First-principles data

## BeZnP4 (P212121)
r2SCANh results
net magnetic moment μ: 0.00 μB per atom

## KTlTi2V2O10 (Pna21)
r2SCAN+U results
net magnetic moment μ: 0.00 μB per atom

## simple cubic arsenic
rev-vdW-DF2 results
net magnetic moment μ: 0.00 μB per atom

## CrB-type strontium monogermanide (Cmcm)
r2SCAN+rVV10 results
net magnetic moment μ: 0.00 μB per atom

## Be12SiB6 (P1)
r²SCAN results
net magnetic moment μ: 0.00 μB per atom

## Ba1 Cu3 S3 (Pm-3n)
r²SCAN results
net magnetic moment μ: 0.00 μB per atom

## zinc-blende aluminum nitride
r²SCAN results
net magnetic moment μ: 0.00 μB per atom

## Hf2BTe (P63/mmc)
r2SCAN+rVV10 results
net magnetic moment μ: 0.00 μB per atom

## Cs1 O6 Te2 (R-3m)
r²SCAN results
net magnetic moment μ: 0.00 μB per atom

## Ga2 Nb3 O12 Ta1 (C2/m)
r²SCAN results
net magnetic moment μ: 0.00 μB per atom

## Br1 Cl8 Na1 Ti2 (P2$_{1}$/m)
r2SCAN+U+rVV10 results
net magnetic moment μ: 0.00 μB per atom

## beryllium diphosphide (I4$_{1}$/a)
r²SCAN results
net magnetic moment μ: 0.00 μB per atom